ZrTi3O8 (P2), +1.6% uniaxial strain along [001]
functional: PBEsol+U
remark: doubtful
average electron effective mass: 4.03 m_0